Calculated properties

Q: What does r²SCAN give for Mg₃Ir₃Zn₂B (P6̄2m)?
A: The colour CIELAB (L*) is 75, the colour CIELAB (a*) is 1, the colour CIELAB (b*) is 1 and the colour CIELAB (C*) is 2.

Q: What does r²SCAN give for Sr₂PtGa₃ (Fmmm)?
A: The colour CIELAB (L*) is 84, the colour CIELAB (a*) is -4, the colour CIELAB (b*) is 13 and the colour CIELAB (C*) is 13.

Task: estimate the r²SCAN+rVV10 result for WMo₂Te₂S₄ (P3m1).
Answer: colour CIELAB (L*) 69, colour CIELAB (a*) 1, colour CIELAB (b*) -5 and colour CIELAB (C*) 5

Q: What does r²SCAN give for Ce₂Si₇ (Cmmm)?
A: The colour CIELAB (L*) is 84, the colour CIELAB (a*) is 1, the colour CIELAB (b*) is 1 and the colour CIELAB (C*) is 1.

Q: What does r²SCAN give for Ti4AlC3 (P63/mmc)?
A: The colour CIELAB (L*) is 76, the colour CIELAB (a*) is 4, the colour CIELAB (b*) is 2 and the colour CIELAB (C*) is 4.

Q: What does r²SCAN+rVV10 give for Y₆Ge₂SiTe₃ (C2/m)?
A: The colour CIELAB (L*) is 66, the colour CIELAB (a*) is 2, the colour CIELAB (b*) is 3 and the colour CIELAB (C*) is 4.

Task: estimate the r²SCAN result for Zr₈Sn₂C₃N₃ (P3̄m1).
Answer: colour CIELAB (L*) 80, colour CIELAB (a*) 0.00, colour CIELAB (b*) 6 and colour CIELAB (C*) 6

Q: What does r²SCAN give for La₈Ag₂Ga (C2/m)?
A: The colour CIELAB (L*) is 85, the colour CIELAB (a*) is -1, the colour CIELAB (b*) is 3 and the colour CIELAB (C*) is 3.